## α-cristobalite SiO2(101) with 4.9 single silanols per nm², band of the O-H stretch of OH bonded to La (one mode per cell) at the reacting site before the step La-O-H* + HfCl4 → La-O-HfCl3* + HCl (earlier: LaCp3 binds at O-H and loses Cp as CpH, then H2O replaces the grafted group's Cp with OH, releasing CpH (twice)), 1.6 nm² cell
rev-vdW-DF2 results
remark: other bonds also changed, which the equation doesn't show
average bond length for the stretching mode: 0.967 Å